Task: estimate the optB88-vdW//rev-vdW-DF2 result for RuO₄* → RuO₃* + O* on Ru(0001) precovered with 5.9 CH₃/nm² (cell cross-section 1.02 nm^2) (remark: the same calculation in rev-vdW-DF2 missed its lab check on clean surfaces' barriers; any barrier to entering the layer is left out).
Answer: energy of the transition state relative to the gas-phase reactant -3.96 eV

Q: What does optB88-vdW//rev-vdW-DF2 give for the reaction HCOOH* → COOH* + H* on Mo(110) precovered with 1.7 C6H6 per nm² (1.75 nm² cell) (remark: the same calculation in rev-vdW-DF2 missed its lab check on clean surfaces' barriers; the barrier may be too high, as the path starts above the reactants' lowest state; any barrier to entering the layer is left out)?
A: The energy of the transition state relative to the gas-phase reactant is -1.31 eV.